First-principles data

HfO2(-111) (monoclinic, hydroxylated, 2.3 terminal OH nm⁻² + 2.3 bridging OH nm⁻²), N atom (in C2CoNO3; bonded to O and Co) of the adsorbed product of the step Co(CO)3(NO) → Co(CO)2(NO)* + CO, θ = 0.76 nm⁻² / PBEsol ΔSCF on r2SCAN+rVV10 geometries (remark: its lab check passed, but had no case like this; the product may have lower forms; less sure, as electrons probably drifted into a level that the hole pulls down) / N 1s binding energy (referenced to the vacuum level of the adsorbate-free surface, calibrated to one measured line): 406.70 eV
NH2- and NH-covered beta-phase Si3N4(0001) (6.0 and 6.0 per nm², respectively), N atom (in C4H13N2Si; bonded to H, C and Si; donating an H bond to N) of the adsorbed product of the step N-SiH2(NHtBu)* + NH2 → N-SiH(NH2)(NHtBu)* + H (earlier: SiH2(NHtBu)2 binds at N-H and loses NHtBu as tBuNH2), θ = 0.67 nm⁻² / HSE06 ΔSCF on r2SCAN+rVV10 geometries (remark: its lab check passed, but had no case like this; the product may have lower forms) / N 1s binding energy (referenced to the vacuum level of the adsorbate-free surface, calibrated to one measured line): 401.99 eV / N 1s chemical shift referenced to the substrate's own N 1s line: 1.55 eV
α-cristobalite SiO2(101) with 2.4 OSiMe3 and 2.4 OH per nm², N atom (in a molecule with no bond to the surface; bonded to 2 C and Mo; one of 2 alike) of intact adsorbed Mo(NtBu)2(NMe2)2, coverage 0.61 per nm² / PBEsol ΔSCF on r2SCAN+rVV10 geometries (remark: its lab check passed, but had no case like this; one of several forms of this termination) / N 1s binding energy (referenced to the vacuum level of the adsorbate-free surface, calibrated to one measured line): 402.41 eV
clean TiN(100) surface, surface N atom (bonded to 5 Ti, and to Si of the adsorbate; 0.2 Å above the adsorbate-free surface's top heavy atom) beside reacted SiH3Cl (split into SiH3 (on N and Ti) and Cl (on Ti)), θ = 0.86 nm⁻² / r2SCAN ΔSCF on r2SCAN+rVV10 geometries (remark: its lab check passed, but had no case like this; other products may be lower) / N 1s core-level binding energy (CLBE, Fermi-level reference, aligned to one measured peak): 397.64 eV / N 1s chemical shift referenced to the substrate's own N 1s line: 0.42 eV / initial-state term of ΔE_B(N 1s) relative to the substrate line: 0.11 eV / final-state relaxation term in BE(N 1s) − BE(substrate N 1s): 0.31 eV
clean AlN(10-10) surface, surface N atom (bonded to 4 Al; 0.1 Å below the adsorbate-free surface's top heavy atom) beside reacted TaCl5 (split into Cl4Ta (on Al and N) and Cl (on Al)), θ = 1.08 nm⁻² / PBEsol ΔSCF on r2SCAN+rVV10 geometries (remark: its lab check passed, but had no case like this; other products may be lower) / N 1s binding energy (referenced to the vacuum level of the adsorbate-free surface, calibrated to one measured line): 401.23 eV / N 1s chemical shift referenced to the substrate's own N 1s line: -0.13 eV